With DFT (PBEsol), we obtain for PtPdNi<sub>2</sub>Ge<sub>4</sub> (Pm) a volume of 14.7 Å³/atom.
Calculations on NbSi<sub>3</sub>C<sub>4</sub> (P3m1) with DFT (PBEsol) yield a volume of 11.3 Å³/atom.